Calculated properties

WMo3S8, two-dimensional (2D) nanosheet; PBEsol (remark: doubtful: the cell and its end members may not have kept one structure); alloy formation energy referenced to the corresponding MoS2 and WS2 sheets: -1.590 meV/atom